Calculated properties

Crystal	Symmetry	Case	Theory	Theoretical direct band gap [eV]
BaSr2CaSe4	P2/m	on the lattice of BaSr2CaTe4	DFT-LDA	1.808